Formula & System & Functional & Remark & Result \\
\hline
SiH₃SiH₂ adsorbed on Co-precovered (5.4 nm⁻²) Si-terminated CoSi₂(111) & simulation cell of 1.12 nm² in the surface plane & rev-vdW-DF2 & - & shortest Si-Co distance (adsorbate Si, surface Co) 2.29 Å; minimum Si(ads)-Si(surf) bond distance 2.74 Å; shortest H-Co distance (adsorbate H, surface Co) 1.61 Å; longest intra-adsorbate Si-H bond length 1.69 Å; intra-adsorbate Si–Si bond length 2.30 Å \\
SiH2I adsorbed on Co/Si-terminated CoSi(100) precovered with 8.5 Cl per nm² & 1.17 nm² cell & rev-vdW-DF2 & the surface itself rearranges; the layer rearranges into a higher form than its reference, and a lower one may exist & shortest Si-Co distance (adsorbate Si, surface Co) 2.29 Å; minimum Si(ads)-Si(surf) bond distance 2.74 Å; shortest H-Co distance (adsorbate H, surface Co) 1.58 Å; longest intra-adsorbate Si-H bond length 1.69 Å; d(Si–I) in the adsorbate 2.50 Å \\